First-principles data

Zr4CN3 [Cmmm, No. 65], +2% uniaxial strain along [001] by PET-OMAD-S (machine-learned potential) => strain energy 4.463 meV per atom, uniaxial tensile stress (negative in compression) 6.156 GPa
MgCd2Hg3Se6 [P3m1, No. 156], +3% uniaxial strain along [1-100] by PBEsol => strain energy 3.066 meV per atom, uniaxial tensile stress (negative in compression) 1.283 GPa
B2 MnPd, +1.5% biaxial strain in the (001) plane by SevenNet-l3i5 (machine-learned potential) => strain energy 0.281 meV per atom, mean biaxial stress (tension positive) 0.318 GPa
Ni2Cu5 [R-3m], +1.2% biaxial strain in the (0001) plane by SevenNet-0 (machine-learned potential) => strain energy 2.254 meV per atom, mean biaxial stress (tension positive) 2.574 GPa
ZrTiN2O [Cm, No. 8], +1.6% uniaxial strain along [100], other dimensions held by MACE-MPA-0 (machine-learned potential) => strain energy 2.338 meV per atom, uniaxial tensile stress (negative in compression) 4.002 GPa
WMo [Cmmm], +2% biaxial strain in the (100) plane by EAM (force field) => strain energy 20.79 meV per atom, mean biaxial stress (tension positive) 10.25 GPa
Ti2NbTa2C5 [R3m, No. 160], -3% uniaxial strain along [1-100] by PET-OMat-S (machine-learned potential) => strain energy 13.23 meV per atom, uniaxial tensile stress (negative in compression) -13.09 GPa
Mg2ZnO3 [Immm, No. 71], +1.5% biaxial strain in the (001) plane by rigid-ion Morse (force field) => strain energy 4.506 meV per atom, mean biaxial stress (tension positive) 5.038 GPa
PtFe [R-3m, No. 166], -3% biaxial strain in the (0001) plane by PBEsol (remark: not the ground state; doubtful) => strain energy 41.71 meV per atom
gallium(II) sulfide (GaS), free-standing 2D crystal, +1.6% uniaxial strain in its plane, at right angles to a shortest lattice vector, other dimensions held by PET-OMat-S (machine-learned potential) => strain energy 1.804 meV per atom, uniaxial membrane stress (negative in compression) 1.231 N/m
kalininite (zinc thiochromite), -1.5% uniaxial strain along [001], other dimensions held by PET-OMat-S (machine-learned potential) => strain energy 1.597 meV per atom, uniaxial tensile stress (negative in compression) -1.913 GPa
rock-salt CsCl [Fm-3m], +1% uniaxial strain along [111], other dimensions held by PBEsol => strain energy 0.151 meV per atom, uniaxial tensile stress (negative in compression) 0.197 GPa
HfSSe [Pm, No. 6], -1.5% biaxial strain in the (001) plane, other dimensions held by MACE-MPA-0+D3(BJ) (machine-learned potential) => strain energy 5.181 meV per atom, mean biaxial stress (tension positive) -2.540 GPa
W2S3Te [P3m1], -3.6% uniaxial strain along [1-100], other dimensions held by SevenNet-l3i5+D3(BJ) (machine-learned potential) => strain energy 12.43 meV per atom, uniaxial tensile stress (negative in compression) -6.021 GPa
CsLiH4SO5 [Cm], +1.5% biaxial strain in the (001) plane by PET-OMat-S+D3(BJ) (machine-learned potential) => strain energy 0.823 meV per atom, mean biaxial stress (tension positive) 0.669 GPa
Sc2PbS4 [Pnma], +3% uniaxial strain along [001], other dimensions held by MACE-MPA-0 (machine-learned potential) => strain energy 5.654 meV per atom, uniaxial tensile stress (negative in compression) 2.344 GPa